compound, space group, system, theory, result
monoclinic Al6CuNi4Pt, Pm, uniaxial strain ε = +1% along [010], DFT (PBEsol), longest distance from Ni to its first shell of neighbours 2.950 Å; mean transverse strain -0.406 %
orthorhombic AuNi4Co2Fe, Pmm2, biaxially strained by +2% in the (100) plane, DFT (PBEsol), longest distance from Ni to its first shell of neighbours 2.690 Å; strain normal to the (100) plane -2.405 %
PtNi3, P2/m, at 12 GPa, DFT (PBE), longest distance from Ni to its first shell of neighbours 3.046 Å; change in volume -5.242 %
monoclinic WNiO4, P2/c, biaxially strained by +1.5% in the (001) plane, r2SCAN meta-GGA, longest distance from Ni to its first shell of neighbours 2.101 Å; strain normal to the (001) plane -1.090 %
NiAl2, Immm, -2.4% biaxial strain in the (001) plane, DFT (PBE), longest distance from Ni to its first shell of neighbours 2.842 Å; strain normal to the (001) plane 3.212 %
monoclinic Ni5Ir3Ge2Si6, Pm, biaxially strained by +1% in the (001) plane, DFT (PBE), longest distance from Ni to its first shell of neighbours 2.978 Å; strain normal to the (001) plane -1.086 %
monoclinic In5AuNi2Pd2, Pm, biaxially strained by -1% in the (001) plane, DFT (PBEsol), longest distance from Ni to its first shell of neighbours 3.266 Å; strain normal to the (001) plane 1.325 %
FeNiB, Fmmm, -2% biaxial strain in the (010) plane, DFT (PBE), longest distance from Ni to its first shell of neighbours 2.674 Å; strain normal to the (010) plane 1.532 %
orthorhombic NiPdCoFe, Pmmm, biaxially strained by +3% in the (100) plane, DFT (PBEsol), longest distance from Ni to its first shell of neighbours 2.648 Å; strain normal to the (100) plane -3.771 %
orthorhombic NiCo5Fe6, Cmmm, biaxially strained by +2% in the (100) plane, DFT (PBE), longest distance from Ni to its first shell of neighbours 2.486 Å; strain normal to the (100) plane -2.445 %
orthorhombic SnNiCu2, Cmcm, biaxially strained by -1% in the (001) plane, DFT (PBE), longest distance from Ni to its first shell of neighbours 2.833 Å; strain normal to the (001) plane 0.945 %
Co3NiSi8, C2/m, -2.4% uniaxial strain along [001], DFT (PBE), longest distance from Ni to its first shell of neighbours 2.353 Å; mean transverse strain 0.795 %
monoclinic Ni5PtFe4, P2/m, biaxially strained by -1.5% in the (100) plane, DFT (PBEsol), longest distance from Ni to its first shell of neighbours 2.574 Å; strain normal to the (100) plane 1.004 %
monoclinic In3Ag3Ni4, P2/m, biaxially strained by +0.75% in the (100) plane, DFT (PBE), longest distance from Ni to its first shell of neighbours 2.957 Å; strain normal to the (100) plane -0.530 %
monoclinic NiPtTi2Si4, Pm, biaxially strained by -1% in the (001) plane, DFT-LDA, longest distance from Ni to its first shell of neighbours 2.367 Å; strain normal to the (001) plane 1.077 %
CoNiGeSi, P21/m, -2% biaxial strain in the (010) plane, DFT (PBEsol), longest distance from Ni to its first shell of neighbours 2.694 Å; strain normal to the (010) plane 3.582 %